Calculated properties

Compound, System, Method, Remark, Fermi level above the amorphous Al₂O₃ VBM at which charge states -1 and -2 have equal formation energy [eV]
an O vacancy near the interface of amorphous Al2O3 on amorphous SiO2, "4.4 Å into the amorphous Al2O3 from interface 1, at a site bonded to 3 Al", TASK, one site in one model; a metastable level in HSE06; the same calculation in HSE06 missed its lab check, 4.82